Q: What does revTPSS give for the (10-10) surface of wurtzite AlN (space group P63mc) (10.8 Å film)?
A: The ionization potential is 5.61 eV.
Experimentally, AlN (P63mc) has an ionisation energy of 9.5 eV (air-exposed epitaxial film, unchanged after sputter and anneal, synchrotron ARUPS).

Q: What does rev-vdW-DF2 give for a (001)-oriented surface of Zr₂HfN₃ (space group I4/mmm) (20.6 Å slab)?
A: The calculated band gap is 0.00 eV.

Q: What does LDA give for a (0001)-oriented surface of ZrCu₂P₂ (space group P-3m1) (12.2 Å slab)?
A: The work function is 4.87 eV.

Task: estimate the PBE result for Ta5MoN6 (space group P-31m).
Answer: lattice constant a 5.038 Å and lattice constant c 5.868 Å